Simulation summary

At the HSE06 hybrid DFT level, a Si dangling bond (backed by two Si and one O) near the interface of HfSiO4 on Si(001) (0.7 Å into the Si from interface 1, the upper (001) face of Si against HfSiO4, total charge 0, reaction: among the atoms of Si• + HCl, a step that breaks O-Hf and O-H and forms Si-H and Si-Cl) (remark: one path at one site in one model; the start was held apart, and is no minimum; not checked against measurements) shows an initial-state energy relative to the isolated neutral dangling bond and gas-phase HCl of 0.83 eV.